First-principles data

formula & symmetry & system & theory & remark & result \\
\hline
ruthenium metal & P63/mmc, no. 194 & Ga at an Ru lattice site, (0001)⟨11-20⟩ edge dislocation,, dislocation with 1/3⟨11-20⟩ Burgers vector on the (0001) slip plane, line parallel to ⟨1-100⟩, supercell length 9.3 Å per defect along the line & PBEsol & - & nearest-neighbor distance of Ga in the bulk 2.66 angstrom; Löwdin charge of Ga in the bulk -0.73 e \\
interstitial Ga in amorphous Al2O3 & - & charge +1 e, most stable site in each amorphous cell, cell-averaged & r2SCAN & this method missed its lab check; a learned potential made the glass & nearest-neighbour distance from Ga 1.97 angstrom \\
single Ga interstitial in amorphous sp² BN & - & charge +1 e, most stable site in each amorphous cell, cell-averaged & r2SCAN & this method missed its lab check; the glass is a bond-switching model & nearest-neighbour distance from Ga 2.01 angstrom \\
an extra Ga atom in hydrogenated amorphous silicon nitride (SiN:H) with 20% H & - & charge +3, mean over cells' lowest sites & r2SCAN & this method missed its lab check; the glass is a bond-switching model; the guest binds to a flaw of the glass in some cells & nearest-neighbour distance from Ga 1.80 angstrom \\